Co2PtRh12 [I4/m, no. 87] was studied in HSE12s, where its D(E) averaged from about 0.4 eV below to about 0.4 eV above EF equals 0.564 states/eV per atom, its spin polarization near the Fermi level equals -64.94 % and its highest spin magnetic moment among all atomic sites equals 2.556 μ_B.
Within HSE06 hybrid DFT, the V_In^{0} defect in Y2InSn2 [P4/mbm, no. 127] (supercell size: 30 atoms) is found to have a D(E) averaged from about 0.4 eV below to about 0.4 eV above EF of 0.376 states/eV per atom.
Within SG4, A15 Ta3Au is found to have a D(E) averaged from about 0.4 eV below to about 0.4 eV above EF of 1.105 states/eV per atom.
A neutral Rh vacancy in TbRh3B [Pm-3m] (35-atom cell) was studied in DFT (PBEsol), where its D(E) averaged from about 0.4 eV below to about 0.4 eV above EF equals 1.776 states/eV per atom, its spin polarization near the Fermi level equals -77.31 %, its total magnetic moment per cell equals 45.08 μ_B and its highest spin magnetic moment among all atomic sites equals 6.042 μ_B.